Computed values

Q: What does r²SCAN give for ordered Cu2Cd0.5Zn0.5GeO4 (P2/c)?
A: The compression modulus is 150 GPa.